Computed values

the gas-phase dissociative electron attachment e⁻ + PO2 → PO⁻ + O was studied in ωB97M-V//ωB97X-D3(BJ) (remark: not checked against measurements), where its thermochemical threshold at 0 K equals 4.06 eV.